First-principles data

Task: estimate the HSE06 on r2SCAN+rVV10 geometries result for Be-Si codoped zincblende AlN with 4.17% and 4.17% of the cations replaced, respectively (fully relaxed, single Al44Be2Si2N48 SQS) (remark: not checked against measurements).
Answer: VBO vs. wurtzite phase, anion-site alignment 0.18 eV and CBM relative to wurtzite CBM (aligned at the anions) -1.38 eV

Q: What does HSE06 on r2SCAN+rVV10 geometries give for Mg-Sn codoped zincblende GaN with 12.5% and 12.5% of the cations replaced, respectively (fully relaxed, single Ga36Mg6Sn6N48 SQS) (remark: not checked against measurements)?
A: The VBO vs. wurtzite phase, anion-site alignment is -0.20 eV and the CBM relative to wurtzite CBM (aligned at the anions) is -0.01 eV.

Task: estimate the HSE06 on r2SCAN+rVV10 geometries result for Al-substituted Zn0.67Mg0.33O in the rocksalt structure (cation-site occupancy: 4.17% Al, 2.08% compensating vacancies) (fully relaxed, single Zn29Mg16Al2O48 SQS) (remark: not checked against measurements).
Answer: VBO vs. wurtzite phase, anion-site alignment -0.20 eV and CBM relative to wurtzite CBM (aligned at the anions) 0.65 eV

Task: estimate the HSE06 on r2SCAN+rVV10 geometries result for layered hexagonal (held flat) AlN with Li on 12.5% of the cation sites and V on 12.5% of the cation sites (stress-free, one quasi-random Al36Li6V6N48 cell) (remark: not checked against measurements).
Answer: VBO vs. wurtzite phase, anion-site alignment -0.40 eV and CBM relative to wurtzite CBM (aligned at the anions) -0.54 eV

Q: What does HSE06 on r2SCAN+rVV10 geometries give for (Sr, Hf) co-doped layered hexagonal GaN with 8.33% Sr and 8.33% Hf on the cation sites, layers held flat (fully relaxed, single Ga40Sr4Hf4N48 SQS) (remark: not checked against measurements)?
A: The VBO vs. wurtzite phase, anion-site alignment is 0.31 eV and the CBM relative to wurtzite CBM (aligned at the anions) is -0.11 eV.

Task: estimate the HSE06 on r2SCAN+rVV10 geometries result for Zn/O co-doped Al0.67Sc0.33N (8.33% Zn on metal sites, 8.33% O on anion sites) constrained to the flat-layered hexagonal geometry (fully relaxed, single Al28Sc16Zn4N44O4 SQS) (remark: not checked against measurements).
Answer: VBO vs. wurtzite phase, anion-site alignment 0.97 eV and CBM relative to wurtzite CBM (aligned at the anions) -0.38 eV